DFT results

Compound	System	Functional	Remark	Result
(0001)-oriented wurtzite-phase ZnO, surface-hydroxylated to 5.6 bridging OH groups/nm²	N atom (in C6H18N3Zr; bonded to 2 C and Zr, and to Zn of the surface; one of 2 alike) of the adsorbed product of the step O-H* + Zr(NMe2)4 → O-Zr(NMe2)3* + HNMe2, areal coverage of 0.92 per square nanometer	PBEsol ΔSCF on r2SCAN+rVV10 geometries	not checked against measurements; the slab has an unscreened polarization field; the product may have lower forms	N 1s XPS chemical shift referenced to nitrogen bonded to 2 C and Zr in gaseous tetrakis(dimethylamido)zirconium(IV) -1.91 eV
m-HfO2	tantalum incorporated on the hafnium sublattice (Ta_Hf), charge -1, spin 1, about C1 symmetry, nucleus: O with 3 Hf at 2.13 to 2.23 Å and 1 Ta at 2.21 Å, 2.21 Å from the atom with the most spin	r2SCAN on HSE06 geometries	-	¹⁷O nuclear quadrupole coupling e²Qq/h -0.92 MHz; site spin magnetisation (Voronoi-cell integration) 0.077 electrons
In2O3 (Ia-3) with H on 2.08% of the O sites (9.5×10²⁰ cm⁻³)	periodic array of neutral dopants, at the undoped r2SCAN lattice, no spin-orbit coupling	r2SCAN	the same calculation in HSE06 missed its lab check	Fermi level position with respect to the valence band edge (EF − Ev) 2.898 eV; blue shift of the absorption edge 1.264 eV; m*_opt (electrons) 0.437 m_e; bare free-carrier plasmon energy 1.74 eV
Cu on S's site in free-standing monolayer 2H-WS2	-	rev-vdW-DF2	such values missed their lab check	donor level (0/+1) above Ev 0.57 eV; donor level (0/+1) below Ec 1.29 eV; defect level ε(+1/0) with respect to the vacuum level -5.36 eV; acceptor level (−1/0) above Ev 1.66 eV; acceptor level (−1/0) below Ec 0.20 eV; defect level ε(0/-1) with respect to the vacuum level -4.27 eV